DFT results

compound; space group; functional; result
BaLa2Co; P-3m1, #164; r2SCAN meta-GGA; incompressibility 21 GPa
WNiRh2; I4/mmm, #139; r2SCAN meta-GGA; "average QTAIM charge of W 1.04 e; average QTAIM charge of Ni -0.06 e; average QTAIM charge of Rh -0.49 e"
CuZn(SeO3)2; P21/c, #14; r2SCAN meta-GGA; magnetization 0.10 T
thorutite (ThTi2O6); -; r2SCAN meta-GGA; effective mass of electrons 2.30 mₑ
C19H15N3O3; P-1, #2; r2SCAN+rVV10; formation energy from the elements -0.05 eV atom⁻¹
α-Po; -; r2SCAN+rVV10; "ratio of absorption cross-section to particle volume for a small sphere suspended in water at wavelengths of 400 to 700 nm 1.4 μm²/μm³; ratio of absorption cross-section to particle volume for a small sphere suspended in water at wavelengths of 700 to 1350 nm 0.21 μm²/μm³"
BaDyCuTe3; Cmcm, #63; r2SCAN+rVV10; "occupied Te 5s band centre relative to the VBM -11.00 eV; occupation n_5p per Te atom 4.9; occupied Te 5p band centre relative to the VBM -2.62 eV"
Ti4FeRu5; P4/mmm, #123; r2SCAN meta-GGA; D(E_F) 0.27 per eV per atom